Calculated properties

Compound; Space group; System; Theory; Remark; Result
methyl-terminated amorphous SiO2 with residual OH (2.8 Si-CH3 and 1.4 OH per nm²), a model of SiOCH; -; full inhibitor layer of aniline (bound by aniline → C6H6N* + H*, opening a bond of the surface), lateral cell area 1.45 nm², 4.1 molecules per square nanometre; r2SCAN+rVV10; "one patch of a glass that a learned potential made; sensitive to the site; the slab may have a lower form; this layer may not form"; "fraction of the surface covered by the molecules' van der Waals spheres 0.88; diameter of the widest opening 2.2 Å; mean height of the molecules' top atoms above the surface 5.3 Å"
adsorbed SO2 on a bare monoclinic HfO2 (-111) surface; -; undissociated, 0.76 molecules/nm²; r2SCAN+rVV10; -; "net Bader charge on the adsorbate -0.12 e; vacuum level shift on adsorption 0.19 eV"
amorphous indium gallium zinc oxide (In:Ga:Zn = 1:3:2 in atomic ratio) with interstitial hydrogen; -; sample #4, 168 atoms; HSE06 (relaxed in HSE06) + transition-state theory with r2SCAN prefactors; "a learned potential made the glass; the activation energy is too high, to judge by measurements"; "log10 of the defect's diffusivity in cm²/s (at 100 °C, Fermi level at the conduction band minimum, with trapping at charge -1) -18.3; log10 of the defect's diffusivity in cm²/s (at 200 °C, Fermi level at the conduction band minimum, with trapping at charge -1) -14.8; log10 of the defect's diffusivity in cm²/s (at 300 °C, Fermi level at the conduction band minimum, with trapping at charge -1) -12.4; log10 of the defect's diffusivity in cm²/s (at 400 °C, Fermi level at the conduction band minimum, with trapping at charge -1) -10.8"
bare Al(111); -; reaction MoOCl4 → MoOCl3* + Cl* (dissociative adsorption), 1.10 nm² cell; r2SCAN+rVV10; a structure isn't fully relaxed; zero-point correction to the transition-state energy (relative to the separated reactants) -0.01 eV
tetragonal PbTiO3; P4mm; As on Pb's site; r2SCAN with HSE06 band edges; "such peaks were too low in GaN; this method missed its lab check on levels"; emission peak if radiative (hole capture at charge 0) 2.22 eV
S in the fcc-Cu Σ9(111)/(-1-15)[1-10] asymmetric tilt GB; -; solute concentration at the boundary of 1 atom/1.00 nm²; r²SCAN; only its sign was checked against measurements; "Rice-Wang change in the work of separation per solute atom (negative if embrittling) (solute at its most stable site on either fracture surface) -2.20 eV; change in the work of separation per area (solute at its most stable site on either fracture surface) -0.35 J/m²"
4H-SiC; -; bismuth atom occupying a carbon lattice site (Bi_C), 4H, hexagonal carbon site, +1 charge state, defect density 1e20 cm⁻³, electron-phonon scattering neglected, relaxation time approximation at 300 K; r2SCAN + T-matrix and Boltzmann transport; "this method missed its lab check on dopants that give free carriers; the defect's scattering is probably a little low"; "phonon frequency (below which 50% of the heat is carried) 5.8 THz; phonon mean free path (below which 50% of the heat is carried) 100 nm"
bare Co(0001) vs. a-SiO2 (4.1 OH/nm²); -; "initial uptake of tricarbonyl(trimethylenemethane)ruthenium after the inhibitor acetic acid (100 Pa; a full layer wherever it stays), P_prec = 10 Pa"; transition-state theory on r2SCAN+rVV10 (no better than guessing on published processes); "this method missed its lab check on sticking probabilities; first steps on ideal surfaces, not a film's selectivity; one patch of a glass that a learned potential made; the reference surface relaxed to a lower form; the slab has a lower form; this approach missed its lab check on selectivity; uptake on SiO2 may be too high"; log10 of the uptake rate on Co(0001) over that on SiO2 (150 °C) -3.2
Al(CH3)3Cl/Mo(321); -; -; optB88-vdW//rev-vdW-DF2; "the same calculation in rev-vdW-DF2 missed its lab check; some starts fell apart, so it may be short-lived"; formation energy (against Al(s), CH4(g), HCl(g) and H2(g)) -1.68 eV
an O vacancy near the interface of amorphous HfO2 on monolayer MoS2; -; 6.1 Å into the amorphous HfO2 from interface 1, at a site bonded to 3 Hf; HSE06+D3(BJ); one site in one model; "net spin moment (charge state +2) 0.00 μB; shortest distance across the vacancy, Hf-Hf (charge state +2) 3.63 Å"
gas-phase reaction TaBr4 → TaBr3 + Br; -; -; RPBE//PBE0-D3(BJ); "not checked against measurements; a ground state's spin is unsure"; reaction enthalpy at 298 K 344.8 kJ/mol
decomposition of adsorbed SiFCH3 to adsorbed CH3 and adsorbed SiF on the Ir(111) surface; -; -; rev-vdW-DF2; not checked against measurements; reaction energy (each species adsorbed separately) -0.16 eV
antipolar orthorhombic (Pbca) HfO2 with Fe on 12.5% of the cation sites and compensating vacancies on 3.12% of the O sites; -; stress-free, one quasi-random Hf28Fe4O62 cell; GGA-PBEsol; "not checked against measurements; an electronic state is unsure"; energy relative to the polar Pca21 phase -5.7 meV per formula unit
hydrogen-free a-SiOC containing 9 at.% carbon (Si42C10O64 cell); -; reaction Si-O + HCl → Si-Cl + H-O of one molecule with one Si-O bond, at one 1.65 Å bond picked for a low transition state, with the attacked Si bonded to 3 O and 1 C, and the leaving O to 2 Si at an angle of 92° to the bond, before the molecule comes; r2SCAN+rVV10; the glass is a bond-switching model; "Bader charge of the attacked Si 3.14 e; Bader charge of the leaving O -1.60 e"
polar orthorhombic (Pca21) HfO2 with Ce on 12.5% of the cation sites, with the dopants filling adjacent cation planes in turn, normal to the polar phase's a axis; -; stress-free, Hf28Ce4O64 cell, uniform polarization reversal with the polar and spacer layers swapping roles; r²SCAN; not checked against measurements; "energy of the reversed state relative to the start, with the dopants left in place -0.1 meV per formula unit; spontaneous polarization (half the charge switched along c) 48.7 μC/cm²"
thermal ALD of RhAl on Al/Rh-terminated RhAl(110) from Rh(C2H4)2Cp, then Al(N(CH3)2)3, then H2; -; doses: 10 Pa for 2 s then 100 Pa for 10 s then 100 Pa for 10 s, with 5 s purges; a mean-field microkinetic model on r2SCAN+rVV10//rev-vdW-DF2 (worse than guessing on published processes); "this model missed its lab check; the model has no sink for the precursor's carbon, so any that stays limits growth; no growth of RhAl, with solid AlN favoured; that may be false, as this functional puts deposition too far uphill; not yet steady"; "net Al growth per cycle (100 °C) 0.015 atoms/nm²; net Rh growth per cycle (100 °C) 0.015 atoms/nm²; net Al growth per cycle (200 °C) 0.034 atoms/nm²; net Rh growth per cycle (200 °C) 0.010 atoms/nm²"
H⁻ production by DEA to gas-phase GaH2(NiPr2) with GaH(NiPr2) as the neutral fragment; -; -; ωB97M-V//ωB97X-D3(BJ); not checked against measurements; thermochemical threshold energy at 0 K 2.71 eV
Y2Rh3Sn5; Cmc2_1; DFT-r2SCAN optimised structure, a_0 < c_0 < b_0; r2SCAN + spin-orbit coupling; -; "ballistic conductance per area (across the (001) plane) 0.208 ×10¹⁵ S/m²; ballistic conductance per area (across the (100) plane) 0.519 ×10¹⁵ S/m²; ballistic conductance per area (across the (010) plane) 0.125 ×10¹⁵ S/m²; ballistic conductance per area (across the (110) plane) 0.513 ×10¹⁵ S/m²; ballistic conductance per area (across the (101) plane) 0.468 ×10¹⁵ S/m²; ballistic conductance per area (across the (011) plane) 0.205 ×10¹⁵ S/m²"
amorphous InZnO_x (In/Zn = 1/3); -; "Zn atom (with a share of the trapped electrons; neighbours O at 1.94, 2.06 and 2.33 Å; nearest metal Zn at 2.44 Å; 2.71 Å from the defect) at interstitial H (charge -1; as a hydroxyl; nearest metals Zn at 2.2 Å, Zn at 2.4 Å, Zn at 2.4 Å, In at 2.6 Å and Zn at 2.7 Å)"; r²SCAN; "such values missed their lab check; a learned potential made the glass; it may ionize in a larger cell; metals trap two of the electrons, and in HSE06 such forms are almost never as stable as charge +1; includes a lasting rearrangement of the glass"; "quadrupole coupling C_Q of ⁶⁷Zn -24.3 MHz; field-gradient asymmetry η 0.85"
bare wurtzite ZnO(10-10); -; "C atom (in C2H6N; bonded to 3 H and N; C-N 1.45 Å) of the adsorbed product of the step Hf(NMe2)4 → Hf(NMe2)3* + NMe2*, coverage 0.75 per nm²"; r2SCAN ΔSCF on r2SCAN+rVV10 geometries; "not checked against measurements; the product may have lower forms"; "core-level C 1s binding-energy shift (relative to C bonded to 3 H and N in gaseous Hf(NMe2)4) -1.11 eV; initial-state part of the C 1s shift (relative to C bonded to 3 H and N in gaseous Hf(NMe2)4) 0.01 eV; final-state (screening) part of the C 1s shift (relative to C bonded to 3 H and N in gaseous Hf(NMe2)4) -1.12 eV"
Al3Li; Pm-3m; native lithium interstitial (Li_i); RPBE + transition-state theory with r2SCAN vibrations; the same calculation in r2SCAN missed its lab check on diffusion in compounds; log10 of the defect's own diffusion coefficient in cm²/s at 300 °C -3.7
an isolated pair of neutral N and Ni atoms; -; lowest electronic state found, classical scattering by the repulsive part of the potential, N striking Ni at rest, by laboratory energy; scalar-relativistic r2SCAN; not checked against measurements; "nuclear stopping cross section (at 124 eV) 72.6 eV Å²; nuclear stopping cross section (at 372 eV) 128 eV Å²; nuclear stopping cross section (at 1239 eV) 215 eV Å²; nuclear stopping cross section (at 3716 eV) 274 eV Å²"
O-deficient orthorhombic Pca2_1 ZrO2 with uncompensated vacancies on 3.12% of the O sites; -; (111) layer strained 0% along both in-plane axes, Zr32O62 cell, single ferroelectric domain, long axis labeled 1, polarized along axis 3 relative to the fluorite structure; r²SCAN; not checked against measurements; "piezoelectric constant e33 -1.81 C/m²; piezoelectric constant e31 -1.68 C/m²; piezoelectric constant e32 -1.81 C/m²; piezoelectric constant e15 -0.26 C/m²; piezoelectric constant e24 0.72 C/m²"
distorted form of the adsorbate-free c-TaN(100) surface; -; "surface Ta atom (bonded to 4 N, and to O of the adsorbate; level with the adsorbate-free surface's top heavy atom) beside reacted O3 (split into 3 × O (on Ta)), surface coverage 0.65 nm⁻²"; PBEsol ΔSCF on r2SCAN+rVV10 geometries; "its lab check passed, but had no case like this; the thin slab distorts; the surface is metastable, as it has a lower form; the slab is probably too thin, so it may be 0.4 eV off; its calibration, in a metal, may not carry over; other products may be lower"; core-level Ta 4f7/2 binding energy (from the Fermi level, calibrated to one measured line) 24.10 eV
SiF adsorbed on Si/Ti-terminated C54-TiSi2(131) (axes a < b < c); -; -; rev-vdW-DF2; "this method missed its lab check; some starts fell apart, so it may be short-lived"; formation energy (against HF(g), SiH4(g) and H2(g)) -1.95 eV
PO/Rh(211); -; -; r2SCAN+rVV10//rev-vdW-DF2; "the same calculation in rev-vdW-DF2 missed its lab check; the slab's lower magnetic state isn't used"; formation energy (against H2O(g), PH3(g) and H2(g)) -3.03 eV
H at an interstitial site in a-Ga2O3; -; simulation cell of 180 atoms, sample ID 2, Fermi level at the conduction band bottom, energies vs. ½H2; HSE06 (relaxed in HSE06); "a learned potential made the glass; the activation energy is too high, to judge by measurements"; lowest formation energy plus long-range migration barrier (charge +1) 1.21 eV
tetragonal SrTiO3; I4/mcm; vacancy of O next to a vacancy of Sr, charge +1, spin 1/2, on the O site with 4 Sr and 2 Ti at a mean 2.49 Å, about C1 symmetry, nucleus: O with 2 Ti at 1.93 to 2.30 Å and 3 Sr at 2.58 to 2.94 Å, with the most spin, mean of 2 alike; PBEsol on HSE06 geometries; "this charge is never the stable one; some of the distortion may be the host's own"; "isotropic ¹⁷O hyperfine coupling a -25.9 MHz; axial ¹⁷O hyperfine coupling b (A∥ = a + 2b) -58.5 MHz; quadrupole coupling eQVzz/h of ¹⁷O -5.33 MHz; net spin on the atom (in its Voronoi cell) 0.388 electrons"
Al/Ir-terminated IrAl(110) with adsorbed IrH(PF3); -; -; rev-vdW-DF2; -; "net Bader charge on the adsorbate -1.14 e; work function change on adsorption (one adsorbate per 1.02 nm²) 0.23 eV; highest harmonic wavenumber of the adsorbate 1556 cm-1"
an extra Zr atom in amorphous Ru50Ta50; -; relaxed from the largest voids, mean over sites; r²SCAN; a learned potential made the glass; "Bader charge of Zr (at rest) 1.32 e; Bader volume of Zr (at rest) 13.4 Å³; magnetic moment of Zr (at rest) 0.0 μB; distance from Zr to its nearest atom (at rest) 2.57 Å"
clean NiO(100); -; top Ni atom (originally bonded to 5 O) carrying 2 OCH3 (the surface has 2 H on its O atoms), cell area 1.38 nm²; r2SCAN+rVV10; another spin state is close in energy; "Bader charge of the Ni atom 1.22 e; total Bader charge of the ligands -1.30 e; outward displacement of the Ni atom 1.05 Å; length of the Ni atom's shortest bond to the surface 1.98 Å; number of the Ni atom's remaining bonds to the surface 2"
amorphous mixed oxide of indium, gallium and zinc in the atomic proportions 1:4:1; -; "Ga atom (bonded to 5 O; to 4 O without the defect; 3.73 Å from the defect) at an O vacancy holding one H (charge -1; as H on metal; the missing O was bonded to 3 Ga; nearest metals Ga at 1.5 Å, Ga at 1.6 Å, Ga at 2.1 Å, Ga at 2.7 Å and Ga at 3.4 Å)"; HSE06 on r2SCAN geometries; "such values missed their lab check; a learned potential made the glass; metals trap two of the electrons, and in HSE06 such forms are almost never as stable as charge +1"; quadrupole coupling C_Q of ⁷¹Ga -20.4 MHz